Calculated properties

* WSe2, recoiling W atom, 2H polytype, bonded to 6 Se, 150-atom cell at 0 K, at r2SCAN+rVV10's lattice, kicked along [-1 0.5 0.5 0.29], 24° from pointing at a bonded neighbour, on a line that passes 1.0 Å from the Se atom 2.3 Å ahead, one trajectory after a recoil of 35.7 eV: r2SCAN molecular dynamics ΔE_pot at 1056.88 fs (relative to the pristine crystal) 20.21 eV, ΔE_pot at 1589.38 fs (relative to the pristine crystal) 18.23 eV
* silicon nitride (Si3N4), N primary knock-on atom (PKA), β-Si3N4 lattice, site on a triad axis, 3-fold coordinated by Si, cell size 182 atoms, temperature 0 K, recoil misaligned from [10-10] by ca. 3° and aimed 6° off a bonded neighbour, Si atom at a lateral offset of 0.2 Å and a forward distance of 1.7 Å, one event with 46.9 eV transferred to the struck atom: r2SCAN molecular dynamics ΔE_pot at 294.29 fs (relative to the pristine crystal) 19.05 eV